First-principles data

monoclinic calcium zirconium cadmium antimonide CaZrCd₄Sb₄ (P2/m), -1% isotropic strain within the (001) plane; PBEsol; calculated VBM–CBM gap: 0.00 eV